Compound  Space group  System  Functional  Separation of the indium–phosphorus neighbours most extended by the load at 12.5% applied tensile strain [Å]  Separation of the indium–phosphorus neighbours most extended by the load at 15% applied tensile strain [Å]  Separation of the indium–phosphorus neighbours most extended by the load at 17.5% applied tensile strain [Å]  Separation of the indium–phosphorus neighbours most extended by the load at 18.8% applied tensile strain [Å]  Separation of the indium–phosphorus neighbours most extended by the load at 20% applied tensile strain [Å]
indium(III) phosphide  F-43m, No. 216  periodically ordered alloy containing 1 Sn_In per 8 In lattice sites, neutral In7SnP8 supercell, space group F-43m, uniaxial tension along [111], all other stress components relaxed  r2SCAN meta-GGA  2.820  2.911  3.057  3.117  3.239